Formula, Space group, Case, Theory, Remark, BSE-calculated cross-section σ at the first peak of the sulfur K-edge NEXAFS spectrum [Mb]
ordered CdSe0.25S0.75, "Pmn2_1, no. 31", -, the Bethe-Salpeter equation for an X-ray absorption spectrum (on r2SCAN's bands), at one of S's 2 sites, 0.28
CaLaGa3S7, "Cmm2, no. 35", element: S, the Bethe-Salpeter equation for an X-ray absorption spectrum (on r2SCAN's bands), at one of S's 6 sites, 0.21
Sr(SH)I, "P6_3mc, no. 186", -, the Bethe-Salpeter equation for an X-ray absorption spectrum (on r2SCAN's bands), -, 0.17
ordered Mg0.2Cd0.8S, "I-4, no. 82", -, the Bethe-Salpeter equation for an X-ray absorption spectrum (on r2SCAN's bands), -, 0.25
Si4Se3S, Pmn21, -, the Bethe-Salpeter equation for an X-ray absorption spectrum (on r2SCAN's bands), -, 0.35
Dy4MgS7, "Cm, no. 8", -, the Bethe-Salpeter equation for an X-ray absorption spectrum (on r2SCAN's bands), -, 0.18
CuHg2BS4, "I-42m, no. 121", -, the Bethe-Salpeter equation for an X-ray absorption spectrum (on r2SCAN's bands), -, 0.24
AgMg2AlS4, "I-42m, no. 121", -, the Bethe-Salpeter equation for an X-ray absorption spectrum (on r2SCAN's bands), -, 0.27
HgAl2S4, "I-4, no. 82", -, the Bethe-Salpeter equation for an X-ray absorption spectrum (on r2SCAN's bands), -, 0.14
K2Sn2S5, "C2/c, no. 15", -, the Bethe-Salpeter equation for an X-ray absorption spectrum (on r2SCAN's bands), at one of S's 3 sites, 0.25
RbAu(SO4)2, P-1, -, the Bethe-Salpeter equation for an X-ray absorption spectrum (on r2SCAN's bands), -, 0.86
Ag2HgSI2, "Cmc2_1, no. 36", -, the Bethe-Salpeter equation for an X-ray absorption spectrum (on r2SCAN's bands), -, 0.42
CdSbS2Br, "C2/m, no. 12", -, the Bethe-Salpeter equation for an X-ray absorption spectrum (on r2SCAN's bands), at one of S's 2 sites, 0.36
Cu2HgSnSeS3, "Cm, no. 8", element: S, the Bethe-Salpeter equation for an X-ray absorption spectrum (on r2SCAN's bands), -, 0.25
NaTlS3, "Cmc2_1, no. 36", -, the Bethe-Salpeter equation for an X-ray absorption spectrum (on r2SCAN's bands), at one of S's 2 sites, 0.29
Cu2ZnIn2S5, "Cm, no. 8", -, the Bethe-Salpeter equation for an X-ray absorption spectrum (on r2SCAN's bands), at one of S's 5 sites, 0.24
AgAlSeS, "I2_12_12_1, no. 24", -, the Bethe-Salpeter equation for an X-ray absorption spectrum (on r2SCAN's bands), -, 0.28
Ag2ZnSnTe3S, Cm, -, the Bethe-Salpeter equation for an X-ray absorption spectrum (on r2SCAN's bands), -, 0.12
ordered Sb2Se1.5S1.5, "Pmc2_1, no. 26", -, the Bethe-Salpeter equation for an X-ray absorption spectrum (on r2SCAN's bands), -, 0.32
La5O2NS4, "P2_1/m, no. 11", element: S, the Bethe-Salpeter equation for an X-ray absorption spectrum (on r2SCAN's bands), at one of S's 4 sites, 0.21
In3AsS2, "Pmn2_1, no. 31", element: S, the Bethe-Salpeter equation for an X-ray absorption spectrum (on r2SCAN's bands), -, 0.27
K2AgNbS4, Fddd, -, the Bethe-Salpeter equation for an X-ray absorption spectrum (on r2SCAN's bands), -, 0.28
SiS2, "P2_1/c, no. 14", -, the Bethe-Salpeter equation for an X-ray absorption spectrum (on r2SCAN's bands), at one of S's 2 sites, 0.29
Li9NS3, "Pm-3m, no. 221", -, the Bethe-Salpeter equation for an X-ray absorption spectrum (on r2SCAN's bands), -, 0.25
ordered CdTe0.2S0.8, "I-4, no. 82", -, the Bethe-Salpeter equation for an X-ray absorption spectrum (on r2SCAN's bands), -, 0.31
MoSeS, "P-3m1, no. 164", -, the Bethe-Salpeter equation for an X-ray absorption spectrum (on r2SCAN's bands), -, 0.40
CsSnS3, "P-1, no. 2", "element: S, site: S2", the Bethe-Salpeter equation for an X-ray absorption spectrum (on r2SCAN's bands), at one of S's 3 sites, 0.27
wurtzite-stannite Cu2CdGeS4, -, -, the Bethe-Salpeter equation for an X-ray absorption spectrum (on r2SCAN's bands), at one of S's 3 sites, 0.21
Cu3PS4, "Pmn2_1, no. 31", -, the Bethe-Salpeter equation for an X-ray absorption spectrum (on r2SCAN's bands), at one of S's 3 sites, 0.25
Bi3O2S3, I4/mmm, "element: S, site: S3", the Bethe-Salpeter equation for an X-ray absorption spectrum (on r2SCAN's bands), at one of S's 3 sites, 0.30
MgAl2S4, "Pnma, no. 62", -, the Bethe-Salpeter equation for an X-ray absorption spectrum (on r2SCAN's bands), at one of S's 3 sites, 0.19